Calculated properties

r2SCAN+rVV10 predicts that antiperovskite Sr₃PbO (110) (outermost layer half a layer of Sr, subsurface SrPbO) has an outward relaxation of surface Sr atoms relative to the slab center of -0.38 angstrom.
r2SCAN+rVV10 gives monoclinic LiBa₂GaS₄ (10-4) (P2₁/m) (outermost layer half a layer of LiBa₂GaS₄, subsurface LiBa₂GaS₄) an outward relaxation of surface S atoms relative to the slab center of 0.04 angstrom, an outward relaxation of surface Li atoms relative to the slab center of -0.54 angstrom, an outward relaxation of surface Ba atoms relative to the slab center of -0.15 angstrom and an outward relaxation of surface Ga atoms relative to the slab center of -0.58 angstrom.
r²SCAN predicts that tetragonal TaAgAu (101) (P4/nmm) (outermost layer half a layer of Au, subsurface TaAg) has an outward relaxation of surface Au atoms relative to the slab center of 0.01 angstrom.
r²SCAN gives trigonal Ba₅Cr₅O₁₄ (10-10) (P-3m1) (outermost layer O (out of Ba₂CrO₂), subsurface Ba₂CrO (out of Ba₂CrO₂) and O) an outward relaxation of surface O atoms relative to the slab center of -0.36 angstrom.
r²SCAN gives orthorhombic Ta₂S (100) (Pbcm) (outermost layer 2 S, subsurface Ta) an outward relaxation of surface S atoms relative to the slab center of 0.11 angstrom.
r²SCAN gives tetragonal TiTaGe₂Sb₂ (100) (P4mm) (outermost layer half a layer of TiGeSb, subsurface TaGeSb) an outward relaxation of surface Ti atoms relative to the slab center of -0.21 angstrom, an outward relaxation of surface Sb atoms relative to the slab center of 0.00 angstrom and an outward relaxation of surface Ge atoms relative to the slab center of 0.00 angstrom.
r²SCAN predicts that the (101) surface of Cd2Si2As3P (C2) (ending in As over Cd2Si2AsP) has an outward relaxation of surface As atoms relative to the slab center of 0.35 angstrom.
r²SCAN predicts that cubic zinc peroxide (210) (outermost layer half a layer of O, subsurface half a layer of Zn, half a layer of O and O) has an outward relaxation of surface O atoms relative to the slab center of -0.07 angstrom.
r²SCAN predicts that the (010) surface of La2NiRh2 (Cmce) (ending in La over Rh) has an outward relaxation of surface La atoms relative to the slab center of -0.01 angstrom.
r²SCAN predicts that orthorhombic Sr₃Ag₄In₄ (001) (Immm) (outermost layer half a layer of SrAg₂, subsurface Sr) has an outward relaxation of surface Ag atoms relative to the slab center of -0.16 angstrom and an outward relaxation of surface Sr atoms relative to the slab center of -0.49 angstrom.
r²SCAN predicts that the (111) surface of double perovskite Ba2YSbO6 (Fm-3m) (ending in half a plane of Y over BaO3) has an outward relaxation of surface Y atoms relative to the slab center of -0.22 angstrom.
r²SCAN gives tetragonal CaMg₄Sn₂ (211) (P4₂/mnm) (outermost layer Mg, subsurface MgSn) an outward relaxation of surface Mg atoms relative to the slab center of 0.06 angstrom.